Calculated properties

According to r²SCAN with HSE06 band edges, the point defect Agᵢ in rhombohedral yttrium oxyfluoride (best-case growth conditions for incorporation, μ_Ag = 0 eV with the elemental standard state as zero) (remark: a lower state may be missing; not checked against measurements) has a ΔEf(q = +2) with the Fermi energy at the VBM of -0.18 eV, a ΔEf(q = +1) with the Fermi energy at the VBM of 0.73 eV, a ΔEf(q = 0) with the Fermi energy at the VBM of 6.26 eV, a ΔEf(q = -1) with the Fermi energy at the VBM of 11.53 eV and an E_form (EF at midgap) of 4.05 eV.
At the r²SCAN with HSE06 band edges level, the point defect In_Ti in anatase titanium dioxide in I4₁/amd (optimal growth conditions for doping, In at -2.98 eV and Ti at -7.8 eV on a chemical-potential scale where the pure elements are 0) (remark: not checked against measurements) shows a ΔEf(q = +3) with the Fermi energy at the VBM of 0.30 eV, a ΔEf(q = +2) with the Fermi energy at the VBM of 0.96 eV and a ΔEf(q = +1) with the Fermi energy at the VBM of 1.70 eV.